Computed values

TaCa2Na3O6 in Fddd
functional: r²SCAN
highest lattice vibrational frequency: 687 cm⁻¹
DOS-weighted average phonon frequency ω_av: 314 cm⁻¹
Debye temperature from the first moment of the phonon density of states: 603 K
widest gap in the phonon density of states: 40 cm⁻¹
energy of zero-point lattice vibrations: 58.4 meV/atom
heat capacity per unit mass at constant volume and 298 K: 0.571 J/g·K

AlGeS in R-3m
functional: r²SCAN with spin–orbit coupling
remark: The undoped crystal's own electrons and holes change the coefficient by 10 μV/K or more up to 10¹⁸ per cm³ at 600 K and up to 10¹⁹ at 900 K, and the second set's often at heavier doping and lower temperature too. Those values hang on the gap, and on giving electrons and holes the same relaxation time. r2SCAN usually makes a gap too narrow. HSE06 gives these bands a gap of 0.78 eV
intrinsic S at 300 K: 265 μV/K
intrinsic S at 600 K: 65 μV/K
intrinsic S at 900 K: 18 μV/K

half-Heusler GaPtTa, p-type carriers
functional: r²SCAN with spin–orbit coupling
remark: The undoped crystal's own electrons and holes change the coefficient by 10 μV/K or more up to 10¹⁸ per cm³ at 900 K, and the second set's often at heavier doping and lower temperature too. Those values hang on the gap, and on giving electrons and holes the same relaxation time. HSE06 gives these bands a gap of 1.49 eV
thermopower at 900 K for a doping level of 1e+18 cm⁻³: 665 μV/K
thermopower at 900 K for a doping level of 1e+19 cm⁻³: 547 μV/K
thermopower at 900 K for a doping level of 1e+20 cm⁻³: 353 μV/K
thermopower at 900 K for a doping level of 1e+21 cm⁻³: 182 μV/K

Nd3NiAlS7 in P63
functional: r²SCAN
remark: without LO-TO splitting
highest optical phonon frequency at Γ: 479 cm⁻¹

Mn2Ba3S7 in I4/mmm
functional: r²SCAN
rms atomic displacement of barium per Cartesian direction at 298 K: 0.109 Å
rms atomic displacement of manganese per Cartesian direction at 298 K: 0.096 Å
rms atomic displacement of sulfur per Cartesian direction at 298 K: 0.118 Å

LaAl3B4O12 in R32, n-type conduction
functional: r²SCAN with spin–orbit coupling
remark: The electrons are so heavy that they may hop rather than move in bands, which the calculation assumes
thermopower at 300 K for a doping level of 1e+18 cm⁻³: -722 μV/K
thermopower at 300 K for a doping level of 1e+19 cm⁻³: -523 μV/K
thermopower at 300 K for a doping level of 1e+20 cm⁻³: -326 μV/K
thermopower at 300 K for a doping level of 1e+21 cm⁻³: -135 μV/K

CuSbAsO6 in C2/c
functional: r²SCAN and HSE06
centre of the most intense infrared absorption band: 552 cm⁻¹
integrated IR intensity (strongest peak): 1273 km/mol
total integrated IR intensity: 6088 km/mol
maximum polar-mode LO frequency ω_LO: 752 cm⁻¹

CdMgTe2 in P-4m2
functional: r²SCAN
remark: signs depend on the cell's orientation
second-order NLO tensor element d31: -28.1 pm/V